Within LDA, the neutral zinc self-interstitial in Ba3Mg2Zn [P4/mmm, no. 123] (24-atom cell, from the pure elements) (remark: doubtful: it includes the strain energy of another functional's geometry) is found to have an energy of formation of 0.76 eV.

Mg2CoIrSn2 [P-4m2, no. 115] was studied in MACE-MPA-0 (machine-learned potential), where its volume per atom equals 19.1 Å^3/atom.

The (001) facet of VMo2 [I4/mmm, no. 139] (18.4 Å film) was studied in HSE06, where its calculated VBM–CBM gap equals 0.00 eV.

The (010) surface of MgLa3Pt2AuIn2 [Amm2] (13.2 Å film) was studied in r²SCAN, where its mean NN distance equals 2.886 Å, its slab thickness d between the centres of the outermost atoms equals 11.95 Å and its shortest interatomic distance equals 2.720 Å.

Within HSE06, the (010) facet of Nb2IrPdSi2 [Pmc21, no. 26] (22.0 Å film) is found to have a vacuum work function of 4.49 eV.

Within r²SCAN, Ir substituting for Cu in Cu3Sn [P63/mmc] (1 in 18) (remark: doubtful) is found to have an energy of substitution of -0.03 eV.

Within r²SCAN, substitutional cadmium on the magnesium site in Mg4IrCu [I422, no. 97] (1 in 32) is found to have an energy of substitution of 0.26 eV.

A neutral interstitial copper atom in La6ZrO12 [R-3, no. 148] (38-atom cell) was studied in LDA, where its D(E) averaged from about 0.4 eV below to about 0.4 eV above E_F equals 0.445 states/eV per atom, its net spin magnetic moment per cell equals 0.000 μB and its maximum local spin moment equals 0.000 μB.

Within HSE03, a (10-10) slab of GdPdSb (about 8 Å thick, with Ni for the outermost Pd) is found to have a maximum local spin moment of 7.133 μB.

Within HSE06, the (11-20) facet of CoPdCuSn [P3m1, no. 156] (7.8 Å film) is found to have a vacuum work function of 4.49 eV.

Within HSE06, a neutral aluminum-site vacancy (site 3 of 5) in ordered Ga0.375Al0.625P0.5As0.5 [R3m, no. 160] (48-atom cell, from the pure elements) (remark: doubtful: it includes the strain energy of another functional's geometry) is found to have an energy of formation of 5.62 eV.

The (110) facet of V3GaC [Cmcm, no. 63] (5.7 Å film) was studied in HSE12, where its calculated VBM–CBM gap equals 0.00 eV.

Within r²SCAN+SOC, substitutional silver on the zinc site (5-fold site) in BaPtZn3 [I4mm, no. 107] (1 in 15) is found to have an energy of substitution of 0.06 eV.

RuAsSe [P21, no. 4] was studied in PET-OMat-S (machine-learned potential), where its volume per atom equals 18.1 Å^3/atom.

Within TASK, the (001) facet of LaCrF6 [Fm-3m, no. 225] (12.6 Å film) is found to have a magnetic moment per atom of 0.38 μ_B/atom.

Within optPBE-vdW, Sr2PbSnO [P4/mmm] is found to have a heat of formation of -1.30 eV per atom.

Within r²SCAN, Pd4NiCuSn2 [Pmmm, no. 47] is found to have a lattice parameter along the a axis of 3.894 Å, a unit-cell edge length b of 4.029 Å and a c of 7.704 Å.

A neutral molybdenum antisite on the iridium site (site 2 of 3) in Mo2CrIr5 [Amm2, no. 38] (32-atom cell) was studied in PBEsol, where its D(E) averaged from about 0.4 eV below to about 0.4 eV above E_F equals 0.731 states/eV per atom.

Within HISS, a (11-20) film of BaRhTeO6 (about 8 Å thick (on the ordered crystal's own axes), with S for the outermost O) (remark: doubtful: this k-mesh is coarse for a metal) is found to have a vacuum work function of 6.05 eV.

A neutral sulfur-site vacancy (next to 2 Ti and 1 V) in V2TiMoS8 [Pmm2, no. 25] (24-atom cell, from the pure elements) was studied in LDA (remark: doubtful: it includes the strain energy of another functional's geometry), where its energy of formation equals 1.81 eV.

Within PBEsol, the (001) surface of CaScSb [I4/mmm] (16.0 Å film) is found to have a vacuum work function of 2.14 eV.

Within HSE06, V substituting for Cd (site 2 of 2) in MgCd2Hg2Te5 [Cm] (1 in 6) (remark: doubtful) is found to have a calculated maximum gap around the Fermi energy of 0.823 eV.

A neutral magnesium-site vacancy in MgAg3Ga3 [R-3, no. 148] (28-atom cell) was studied in r²SCAN, where its mean outward displacement of first-shell atoms from the defect site equals -0.134 Å and its largest displacement of a host atom equals 0.165 Å.

Substitutional cobalt on the iron site in FePt6Cu [P4/mmm, no. 123] (1 in 4) was studied in r²SCAN+rVV10, where its energy of substitution equals 0.67 eV.